First-principles data

1. AlBa2Sn3Zn4 (No. 115): GGA-PBEsol D(E) averaged from about 0.4 eV below to about 0.4 eV above EF 0.296 states/eV per atom
2. In3Se2 (No. 166), S_Se center, substitution level 1/14: r²SCAN D(E) averaged from about 0.4 eV below to about 0.4 eV above EF 0.245 states/eV per atom
3. Pd2SiY (No. 194): GGA-PBEsol D(E) averaged from about 0.4 eV below to about 0.4 eV above EF 0.494 states/eV per atom
4. Cu2ZnSiS2Se2 (C2), Cl substituting for S, 10% Cl: GGA-PBEsol cell parameter a 12.00 Å, b lattice parameter 5.364 Å, cell length c 5.373 Å, ⟨d⟩ from the doped site to its 4 NNs 2.473 Å, relative change in volume per atom 1.434 %
5. TaVSi (Pnma), (001) surface, 11.8 Å film: HSE12s calculated energy band gap 0.00 eV
6. IrMg6Pd2 (No. 164): GGA-PBEsol lowest zone-centre optic mode frequency (negative when imaginary) 65.02 cm^-1
7. Ag2Cu3 (No. 129), (0 0 1) facet, film thickness 16.4 Å: GGA-PBEsol surface energy γ 1.15 J/m2
8. NbS3SeW (No. 11), sheet, 1L: r²SCAN+D3(BJ) ⟨dNN⟩ 2.437 Å, vertical distance between the top and bottom atoms 3.249 Å, cell parameter a 3.298 Å, b lattice parameter 5.718 Å